- Zn$_{2}$MnTa$_{2}$O$_{8}$ (C2/c, no. 15): r2SCAN+rVV10 site magnetic moment (max.) 4.15 μB, magnetisation μ$_{0M}$ 0.00 T, magnetic energy difference ΔE = E$_{other}$ − E$_{FM}$ (lowest-energy other order) -9 meV per magnetic atom
- MgGeAs2 (I-42d): r2SCANh E$_{f}$ -0.37 eV/atom